| Formula | Symmetry | Method | Result |
|---|---|---|---|
| Sc8Cu2Ga | C2/m, No. 12 | DFT-r2SCAN | smallest copper–copper separation d_min 2.67 Å; minimum scandium–copper bond distance d_min 2.70 Å; minimum scandium–gallium bond distance d_min 2.85 Å |
| beta-Rb2C2O4 | - | DFT-r2SCAN | minimum carbon–oxygen bond distance d_min 1.26 Å; minimum rubidium–oxygen bond distance d_min 2.95 Å |
| C9H10BrNO | Cc, No. 9 | r²SCAN+rVV10 | minimum hydrogen–oxygen bond distance d_min 0.99 Å; minimum carbon–hydrogen bond distance d_min 1.08 Å; minimum carbon–nitrogen bond distance d_min 1.27 Å; smallest carbon–carbon separation d_min 1.39 Å; minimum carbon–bromine bond distance d_min 1.90 Å |
| PbCdInCl5 | C2/c | r²SCAN+rVV10 | minimum cadmium–chlorine bond distance d_min 2.48 Å; minimum lead–chlorine bond distance d_min 2.81 Å; minimum indium–chlorine bond distance d_min 2.88 Å |
| ordered RbYbSb0.5As0.5 | P4mm, No. 99 | r²SCAN+rVV10 | minimum ytterbium–arsenic bond distance d_min 2.93 Å; minimum ytterbium–antimony bond distance d_min 3.11 Å; minimum rubidium–antimony bond distance d_min 3.61 Å; minimum rubidium–arsenic bond distance d_min 3.67 Å |
| K2PaSi3O9 | P63/m | DFT-r2SCAN | minimum silicon–oxygen bond distance d_min 1.61 Å; minimum protactinium–oxygen bond distance d_min 2.27 Å; minimum potassium–oxygen bond distance d_min 2.80 Å |
| La2Ir4CuAs3 | P-4m2, No. 115 | DFT-r2SCAN | minimum iridium–arsenic bond distance d_min 2.40 Å; minimum iridium–copper bond distance d_min 2.48 Å; minimum lanthanum–iridium bond distance d_min 3.21 Å |
| TlGdW2O8 | P-3m1, No. 164 | DFT-r2SCAN | minimum tungsten–oxygen bond distance d_min 1.74 Å; minimum gadolinium–oxygen bond distance d_min 2.28 Å; minimum thallium–oxygen bond distance d_min 2.98 Å |
| TlFe(CO3)2 | R-3, No. 148 | r²SCAN+U | minimum carbon–oxygen bond distance d_min 1.28 Å; minimum iron–oxygen bond distance d_min 2.01 Å; minimum thallium–oxygen bond distance d_min 2.85 Å |
| PrNdO2S | P3m1, No. 156 | DFT-r2SCAN | minimum neodymium–oxygen bond distance d_min 2.38 Å; minimum praseodymium–oxygen bond distance d_min 2.39 Å; minimum neodymium–sulfur bond distance d_min 3.00 Å |
| RbAgRuF6 | P312, No. 149 | DFT-r2SCAN | minimum ruthenium–fluorine bond distance d_min 1.93 Å; minimum silver–fluorine bond distance d_min 2.44 Å; minimum rubidium–fluorine bond distance d_min 2.82 Å |
| Hf2Zr3In3 | Immm, No. 71 | DFT-r2SCAN | smallest hafnium–hafnium separation d_min 3.07 Å; minimum zirconium–indium bond distance d_min 3.07 Å |
| FeIr2Ge4 | C2/m, No. 12 | DFT-r2SCAN | minimum iridium–germanium bond distance d_min 2.40 Å; minimum iron–germanium bond distance d_min 2.45 Å |
| CuMnIn4Se8 | R3m, No. 160 | r²SCAN+rVV10 | minimum copper–selenium bond distance d_min 2.44 Å; minimum indium–selenium bond distance d_min 2.59 Å; minimum manganese–selenium bond distance d_min 2.62 Å |
| Zr3Rh2PdZn2Al | Amm2, No. 38 | DFT-r2SCAN | minimum palladium–aluminum bond distance d_min 2.50 Å; minimum palladium–zinc bond distance d_min 2.58 Å; minimum rhodium–aluminum bond distance d_min 2.66 Å; minimum zirconium–rhodium bond distance d_min 2.76 Å |
| Sc6AsN2S3 | C2/m, No. 12 | DFT-r2SCAN | minimum scandium–nitrogen bond distance d_min 2.24 Å; minimum scandium–sulfur bond distance d_min 2.51 Å; minimum scandium–arsenic bond distance d_min 2.58 Å |
| SbAt3Br2Cl6 | P-1, No. 2 | r²SCAN+rVV10 | minimum antimony–chlorine bond distance d_min 2.36 Å; minimum astatine–bromine bond distance d_min 2.61 Å; smallest astatine–astatine separation d_min 3.06 Å |
| NiRhPtAl | I-4m2, No. 119 | DFT-r2SCAN | minimum nickel–platinum bond distance d_min 2.60 Å; minimum nickel–rhodium bond distance d_min 2.60 Å; minimum rhodium–aluminum bond distance d_min 2.60 Å |
| La3Au2Sb3 | P63/mmc | r²SCAN+rVV10 | minimum gold–antimony bond distance d_min 2.81 Å; minimum lanthanum–gold bond distance d_min 3.09 Å; minimum lanthanum–antimony bond distance d_min 3.27 Å |
| Ca2Ag3Ge | Fmmm, No. 69 | DFT-r2SCAN | minimum silver–germanium bond distance d_min 2.59 Å; minimum calcium–silver bond distance d_min 3.21 Å |
| La9Sb16Br3 | P6_3/m, No. 176 | r²SCAN+rVV10 | minimum lanthanum–bromine bond distance d_min 3.02 Å; smallest antimony–antimony separation d_min 3.03 Å; minimum lanthanum–antimony bond distance d_min 3.27 Å |
| RbTl2InCl6 | R-3, No. 148 | r²SCAN+rVV10 | minimum indium–chlorine bond distance d_min 2.52 Å; minimum rubidium–chlorine bond distance d_min 3.17 Å; minimum thallium–chlorine bond distance d_min 3.21 Å |
| Ni6SnS2 | I4mm, No. 107 | DFT-r2SCAN | minimum nickel–sulfur bond distance d_min 2.11 Å; minimum nickel–tin bond distance d_min 2.55 Å |
| C13H6F5NO2 | P-1, No. 2 | r²SCAN+rVV10 | minimum hydrogen–nitrogen bond distance d_min 1.01 Å; minimum hydrogen–oxygen bond distance d_min 1.01 Å; minimum carbon–hydrogen bond distance d_min 1.07 Å; minimum carbon–oxygen bond distance d_min 1.25 Å; minimum carbon–fluorine bond distance d_min 1.32 Å; smallest carbon–carbon separation d_min 1.38 Å |